Computed values

1. CdAl2Te4 (Pmn21), carriers: holes: DFT-HSE06 smallest eigenvalue of the HSE06 hole effective mass tensor 0.23 m0, m<sub>h</sub>* in the heaviest direction (HSE06) 1.15 m0, assured hole DOS mass m<sub>dh</sub> calculated with the HSE06 hybrid functional 0.52 m0, valence band complexity factor N<sub>v</sub>*K* from HSE06 1.1, assured hole complexity factor calculated with the HSE06 hybrid functional 1.1, smallest HSE06-calculated vertical energy distance from the hole band to the next band near the VB edge 0.24 eV
2. Mg2Al2GeTe3 (P21), carriers: holes: DFT-HSE06 smallest eigenvalue of the HSE06 hole effective mass tensor 0.21 m0, m<sub>h</sub>* in the heaviest direction (HSE06) 40.65 m0, assured hole DOS mass m<sub>dh</sub> calculated with the HSE06 hybrid functional 1.32 m0, valence band complexity factor N<sub>v</sub>*K* from HSE06 4.9, assured hole complexity factor calculated with the HSE06 hybrid functional 3.9, smallest HSE06-calculated vertical energy distance from the hole band to the next band near the VB edge 0.25 eV
3. Al1 As2 Ga1 (No. 33), carriers: holes: DFT-HSE06 smallest eigenvalue of the HSE06 hole effective mass tensor 0.39 m0, m<sub>h</sub>* in the heaviest direction (HSE06) 0.99 m0, assured hole DOS mass m<sub>dh</sub> calculated with the HSE06 hybrid functional 0.44 m0, valence band complexity factor N<sub>v</sub>*K* from HSE06 0.8, assured hole complexity factor calculated with the HSE06 hybrid functional 0.8, smallest HSE06-calculated vertical energy distance from the hole band to the next band near the VB edge 0.08 eV
4. Be2 S1 Se1 (No. 186), carriers: holes: DFT-HSE06 smallest eigenvalue of the HSE06 hole effective mass tensor 0.37 m0, m<sub>h</sub>* in the heaviest direction (HSE06) 1.53 m0, assured hole DOS mass m<sub>dh</sub> calculated with the HSE06 hybrid functional 0.54 m0, valence band complexity factor N<sub>v</sub>*K* from HSE06 1.1, assured hole complexity factor calculated with the HSE06 hybrid functional 1.1, smallest HSE06-calculated vertical energy distance from the hole band to the next band near the VB edge 0.14 eV
5. Be3 S1 Se3 Zn1 (No. 31), carriers: holes: DFT-HSE06 smallest eigenvalue of the HSE06 hole effective mass tensor 0.38 m0, m<sub>h</sub>* in the heaviest direction (HSE06) 1.30 m0, assured hole DOS mass m<sub>dh</sub> calculated with the HSE06 hybrid functional 0.62 m0, valence band complexity factor N<sub>v</sub>*K* from HSE06 1.0, assured hole complexity factor calculated with the HSE06 hybrid functional 1.0, smallest HSE06-calculated vertical energy distance from the hole band to the next band near the VB edge 0.11 eV
6. Ba1 Cu2 Si1 Te4 (No. 152), carriers: holes: DFT-HSE06 smallest eigenvalue of the HSE06 hole effective mass tensor 0.39 m0, m<sub>h</sub>* in the heaviest direction (HSE06) 0.96 m0, assured hole DOS mass m<sub>dh</sub> calculated with the HSE06 hybrid functional 0.43 m0, valence band complexity factor N<sub>v</sub>*K* from HSE06 0.8, assured hole complexity factor calculated with the HSE06 hybrid functional 0.8, smallest HSE06-calculated vertical energy distance from the hole band to the next band near the VB edge 0.03 eV
7. Be4 Mg1 S3 Se2 (No. 36), carriers: holes: DFT-HSE06 smallest eigenvalue of the HSE06 hole effective mass tensor 0.29 m0, m<sub>h</sub>* in the heaviest direction (HSE06) 33.16 m0, assured hole DOS mass m<sub>dh</sub> calculated with the HSE06 hybrid functional 1.08 m0, valence band complexity factor N<sub>v</sub>*K* from HSE06 2.0, assured hole complexity factor calculated with the HSE06 hybrid functional 2.0, smallest HSE06-calculated vertical energy distance from the hole band to the next band near the VB edge 0.23 eV
8. In1 Mg4 P1 Te4 (No. 44), carriers: holes: DFT-HSE06 smallest eigenvalue of the HSE06 hole effective mass tensor 0.45 m0, m<sub>h</sub>* in the heaviest direction (HSE06) 1.51 m0, assured hole DOS mass m<sub>dh</sub> calculated with the HSE06 hybrid functional 0.76 m0, valence band complexity factor N<sub>v</sub>*K* from HSE06 1.0, assured hole complexity factor calculated with the HSE06 hybrid functional 1.0, smallest HSE06-calculated vertical energy distance from the hole band to the next band near the VB edge 0.03 eV
9. Ag1 Ge1 H2 I3 S1 (No. 9), carriers: holes: DFT-HSE06 smallest eigenvalue of the HSE06 hole effective mass tensor 0.46 m0, m<sub>h</sub>* in the heaviest direction (HSE06) 0.76 m0, assured hole DOS mass m<sub>dh</sub> calculated with the HSE06 hybrid functional 0.58 m0, valence band complexity factor N<sub>v</sub>*K* from HSE06 0.9, assured hole complexity factor calculated with the HSE06 hybrid functional 0.9, smallest HSE06-calculated vertical energy distance from the hole band to the next band near the VB edge 0.20 eV